With DFT-r2SCAN, we obtain for ThMn₂O₆ (space group #162) a ΔHf of -2.75 eV/atom.

With DFT-r2SCAN, we obtain for OsAgO₃ (space group #62) a ΔHf of -0.75 eV/atom.